First-principles data

* Sc5Hg2B8 [R-3m]: r2SCAN enthalpy of formation -0.76 eV atom⁻¹
* Ga7Al9SiAs15(10-11) [No. 160]: r2SCAN ΔE_ads of undissociated NH3 at the r²SCAN level -1.56 eV